Calculated properties

Task: estimate the vdW-DF-cx result for the (001) surface of Pt-Ni compound Pt₂Ni₃ [C2/m, monoclinic] (8.4 Å thick film) (remark: doubtful: it includes the strain energy of another functional's geometry).
Answer: surface formation energy 3.0 J/m^2

Task: estimate the DFT (PBE) result for the C49 titanium disilicide(001) surface (5.4 Å thick film).
Answer: surface formation energy 1.7 J/m^2

Q: What does DFT (PBE) give for the sodium nitrite(010) surface [Imm2, orthorhombic] (5.4 Å thick film) (remark: doubtful: it includes the strain energy of another functional's geometry)?
A: The surface formation energy is 0.3 J/m^2.

Task: estimate the DFT (r2SCAN) result for the (100) surface of titanium niobium nitride Ti₅NbN₆ [C2/m, monoclinic] (9.0 Å thick film) (remark: doubtful: it includes the strain energy of another functional's geometry).
Answer: surface formation energy 2.8 J/m^2